DFT results

TiTaCN [R3m, #160], bismuth substitutional on tantalum, 1 in 7 by PBEsol => density of states within about 0.4 eV of the Fermi energy 0.311 states/eV per atom
PtPd3Si4 [Cmc21] by PET-OMat-S (machine-learned potential) => Voigt–Reuss–Hill shear modulus 57.57 GPa, isotropic Young's modulus in the Voigt–Reuss–Hill (VRH) scheme 153.3 GPa, ν_VRH 0.331, polycrystalline longitudinal sound velocity 5.153 km/s, polycrystalline transverse sound velocity 2.589 km/s, elastic-constant Debye temperature TD 349.4 K
HfSnS4 (110) surface [I41/a, #88], 8.8 Å film by PBE => surface energy σ 0.18 J/m2
Si3CGe2 [P3m1] by LDA (remark: doubtful: it includes the strain energy of another functional's geometry) => formation energy 0.38 eV/atom